[PBEsol ΔSCF on r2SCAN geometries] zincblende gallium monoarsenide, defect pair of H in an interstitial position and Te at the As position, charge 0, atom: Ga with 1 H at 1.62 Å and 3 As at 2.43 Å, 1.6 Å from the defect (remark: such values missed their lab check, which had only other elements; one k-point can split like atoms by about 0.3 eV): core-level Ga 2p binding-energy shift (relative to the perfect crystal) = -0.43 eV
[HSE06 on r2SCAN geometries] amorphous In2O3 (a-In2O3), O atom (bonded to 3 In; 3.56 Å from the defect) at an O vacancy with one H 2.8 Å away (charge -1; as H on metal; the missing O was bonded to 4 In; the metals nearest to the vacant site are In at 1.8 Å, In at 2.1 Å, In at 2.1 Å, In at 2.6 Å and In at 3.7 Å) (remark: such values missed their lab check; a learned potential made the glass; it may ionize in a larger cell; metals trap two of the electrons, and in HSE06 such forms are almost never as stable as charge +1): quadrupole coupling C_Q of ¹⁷O = 4.83 MHz
[transition-state theory on RPBE] lone Ti adatom on TiN(111) with a complete NH adlayer where the next N atoms would sit (remark: the same calculation in r2SCAN+rVV10 missed its lab check on barriers; it has partly or wholly broken a bond of the surface; an idealized termination; the prefactor is assumed, and may be tenfold off): rate per path of hopping in the easiest direction (25 °C) = 6.2e-12 s⁻¹, rate per path of hopping in the easiest direction (100 °C) = 5.2e-07 s⁻¹, rate per path of hopping in the easiest direction (250 °C) = 0.23 s⁻¹, rate per path of hopping in the easiest direction (400 °C) = 330 s⁻¹
[r²SCAN] Ti2AlC (space group P63/mmc, hexagonal), Ga_i migration (remark: not checked against measurements): migration barrier (within the (001) plane) = 0.16 eV, upper bound on the migration barrier (in all three dimensions) = 7.50 eV, solution energy at the highest saddle (against bulk Ga) = 0.40 eV
[TASK on r2SCAN geometries] cubic ZnS (F-43m) doped with Br on 1.56% of the S sites (4.0×10²⁰ cm⁻³), periodically repeated neutral dopants, lattice constants fixed at the undoped r2SCAN values, no SOC (remark: the same calculation in HSE06 missed its lab check): theoretical change in the band gap (undoped host with as many electrons in jellium) = -0.028 eV, rise of the absorption edge (undoped host with as many electrons in jellium) = 0.679 eV, optical effective mass (undoped host with as many electrons in jellium) = 0.397 m_e, unscreened plasma energy (undoped host with as many electrons in jellium) = 1.18 eV
[GGA-PBEsol] a 6-atom Zn cluster on α-cristobalite SiO2(101) with 4.9 F per nm², unreacted with the surface (remark: the same calculation in r2SCAN+rVV10 missed its lab check; a larger cell may hold a lower, longer shape; the flat form isn't level): energy of the heaped or upright form less the flat-lying form = -0.47 eV
[GGA-PBEsol] Y,H-codoped t-Hf0.5Zr0.5O2 (P42/nmc) with 6.25% Y on the cation sublattice and 3.12% H on the anion sublattice, 0 GPa, Hf15Zr15Y2O62H2 quasirandom supercell, single configuration (remark: not checked against measurements): theoretical band gap (counting any defect levels) = 3.96 eV
[r2SCAN+rVV10] polar orthorhombic (Pca21) HfO2 with Y on 12.5% of the cation sites and compensating vacancies on 3.12% of the O sites, (001) film at -2% biaxial strain, one quasi-random Hf28Y4O62 cell, uniform polarization reversal through the tetragonal structure: volume per cation site (at the transition state) = 32.82 Å³, theoretical band gap (at the transition state) = 4.54 eV
[harmonic transition-state theory on r2SCAN+rVV10//rev-vdW-DF2] reaction Cu(Me-amd)* → Cu* + Me-amd* on Al-terminated θ-CuAl2(001) precovered with 2.2 Me-amd per nm², 1.83 nm² cell, Me-amd: N,N'-dimethylacetamidinate (remark: the same calculation in rev-vdW-DF2 missed its lab check on clean surfaces' barriers; the surface itself rearranges; it may split as it lands; the layer has a lower arrangement that the search missed; the saddle has no imaginary mode on a rigid slab; may be too fast, as any rise to the separated fragments isn't counted): log10 of the forward rate constant in s⁻¹ (200 °C) = 11.3, log10 of the forward rate constant in s⁻¹ (300 °C) = 11.5, log10 of the forward rate constant in s⁻¹ (400 °C) = 11.6
[PBEsol on r2SCAN geometries] MoC (molybdenum monocarbide) (space group P-6m2, hexagonal), Rh diffusion via vacancies, at a Mo lattice site with a paired Mo vacancy, rich limits bounded by the pure elements or by spontaneously forming vacancies, no competing compounds included (remark: the same calculation in r2SCAN missed its lab check; diffusion in real samples may be far faster): activation energy of diffusion with equilibrium vacancies (Mo-rich) = 9.33 eV, activation energy of diffusion with equilibrium vacancies (C-rich) = 8.88 eV
[RPBE//r2SCAN+rVV10] dimerized Ge(100)-(2×1) with one terminal Ge-Br bond per dimer atom, etch step (*Ge)2(*GeBr)GeBr + H2O(g) → (*Ge)2GeBr(OH) + *GeHBr (H2O breaking the Ge-Ge dimer bond), simulation box with 1.28 nm² in-plane area (remark: not checked against measurements): adsorption energy before reaction (negative if bound) = 0.15 eV, reaction energy (from the separated reactants to the product) = 1.95 eV, reaction energy (from the separated reactants to the product, at the best site found) = 1.59 eV
[HSE06 on r2SCAN geometries] non-crystalline In–Ga–Zn oxide with [In]:[Ga]:[Zn] = 4:1:1, In atom (bonded to 6 O at 2.06 to 2.44 Å), quenched structure 7, no defects (remark: such values missed their lab check, which had only other elements; a learned potential made the glass; the sign means little, as η is near 1): quadrupole coupling C_Q of ¹¹⁵In = 179 MHz